DFT results

borosilicate glass with four B to 15 Si (modelled as Si30B8O72), reaction B-O + HF → B-F + H-O of one molecule with one B-O bond, at one 1.36 Å bond picked as typical, with the attacked B bonded to 3 O, and the leaving O to 1 B and 1 Si at an angle of 145° to the bond, at the transition state | r2SCAN+rVV10 (remark: the glass is a bond-switching model; the attacked bond doesn't fully break) | Bader charge of the attacked B: 2.44 e | Bader charge of the leaving O: -1.56 e | Bader charge of the molecule's F: -0.77 e | Bader charge of the transferred H: 0.70 e
amorphous SiBCN (hydrogen content 8 at.%, cell composition Si₂₈B₂₄N₅₄C₈H₁₀), reaction B-C + H2 → B-H + H-C of one molecule with one B-C bond, at one 1.72 Å bond picked for a low transition state, with the attacked B bonded to 1 N and 2 C, and the leaving C to 4 B at angles of 87°, 109° and 119° to the bond, before the molecule comes | r2SCAN+rVV10 (remark: the glass is a bond-switching model) | Bader charge of the attacked B: 1.93 e | Bader charge of the leaving C: -2.48 e
Si₂₈B₆P₄O₇₅ glass (a borophosphosilicate with Si, B and P in the atomic proportions 14:3:2), reaction B-O + H2O → B-OH + H-O of one molecule with one B-O bond, at one 1.35 Å bond picked as typical, with the attacked B bonded to 3 O, and the leaving O to 1 B and 1 Si at an angle of 142° to the bond, with the molecule beside it, before it reacts | r2SCAN+rVV10 (remark: the glass is a bond-switching model) | Bader charge of the attacked B: 2.44 e | Bader charge of the leaving O: -1.62 e | Bader charge of the molecule's O: -1.26 e | Bader charge of the transferred H: 0.64 e